r2SCAN predicts that tetragonal Ca$_4$HgO$_5$ (I4/m) has a lowest optical phonon at the zone centre (negative if imaginary) of 99.12 cm⁻¹.
SOGGA11 predicts that trigonal ordered Cd$_{0.75}$Hg$_{0.25}$S$_{0.25}$Te$_{0.75}$ (P3m1) (-1.5% [11$\bar{2}$0] uniaxial strain, lateral dimensions fixed) has a lowest optical phonon at the zone centre (negative if imaginary) of 21.56 cm⁻¹.
SevenNet-l3i5 (machine-learned potential) gives tetragonal CaZrPt$_2$ (P4/mmm) a lowest optical phonon at the zone centre (negative if imaginary) of 60.81 cm⁻¹.
r²SCAN+D4 gives rhombohedral RbClF$_2$ (R$\bar{3}$m) (using the CsClF$_2$ cell parameters) a lowest optical phonon at the zone centre (negative if imaginary) of 49.33 cm⁻¹, a mean electronic relative permittivity of 1.897, a long-wavelength refractive index (mean over directions) of 1.377 and a birefringence (extraordinary less ordinary index) of 0.213.